Calculated properties

compound  method  remark  result
single Rh adatom at an Ge-substituted A-type step of Rh(111), with every second edge atom replaced by Ge  r²SCAN+rVV10  this method missed its lab check on barriers; the adatom is metastable, as it's lower once it enters or rearranges the surface; the slab's magnetism may be an artefact; the added element's arrangement is assumed  terrace hopping barrier, upper terrace 0.103 eV; diffusion barrier for hopping along the lower step edge 0.714 eV; E_hop for descent over the step (from the upper edge) 0.706 eV; Ehrlich–Schwoebel barrier for hopping (step-descent saddle energy minus terrace saddle energy) 0.357 eV; downhill exchange barrier at the step, from the upper edge 0.055 eV; additional step-edge barrier for exchange descent, taken as descent saddle energy minus terrace saddle energy -0.294 eV
ligand redistribution ZrF4(g) + Al(C2H5)3(g) → Zr(C2H5)F3(g) + Al(C2H5)2F(g)  collision-limit rate theory on CCSD(T)//ωB97X-D3(BJ)  not checked against measurements; no saddle was found, and the real rate may be far lower; the pair may be trapped as a complex  log10 k∞ at 100 °C (upper limit, k∞ in cm³ molecule⁻¹ s⁻¹) -9.8; log10 k∞ at 200 °C (upper limit, k∞ in cm³ molecule⁻¹ s⁻¹) -9.7; log10 k∞ at 300 °C (upper limit, k∞ in cm³ molecule⁻¹ s⁻¹) -9.6; log10 k∞ at 400 °C (upper limit, k∞ in cm³ molecule⁻¹ s⁻¹) -9.5